First-principles data

transition-state theory on rev-vdW-DF2//r²SCAN+rVV10 (no better than guessing on published processes) predicts that the initial uptake of RuO4 with no inhibitor on pristine Cu(100) compared to a-SiO$_2$ with a surface OH density of 4.1 per nm² (precursor at 10 Pa) (remark: this method missed its lab check on sticking probabilities; first steps on ideal surfaces, not a film's selectivity; one patch of a glass that a learned potential made; the limits are for a further step that takes 1 s or no time; the slab has a lower form; this approach missed its lab check on selectivity; uptake on Cu(100) may be too high) has a lower bound on log10(r$_{uptake}$ on Cu(100) / r$_{uptake}$ on SiO$_2$) at 150 °C of 12.2, a lower bound on log10(r$_{uptake}$ on Cu(100) / r$_{uptake}$ on SiO$_2$) at 250 °C of 10.7, a lower bound on log10(r$_{uptake}$ on Cu(100) / r$_{uptake}$ on SiO$_2$) at 350 °C of 9.6, a maximum log10 ratio of uptake rates, Cu(100) over SiO$_2$, at 150 °C (upper bound) of 24.7, a maximum log10 ratio of uptake rates, Cu(100) over SiO$_2$, at 250 °C (upper bound) of 23.1 and a maximum log10 ratio of uptake rates, Cu(100) over SiO$_2$, at 350 °C (upper bound) of 21.9.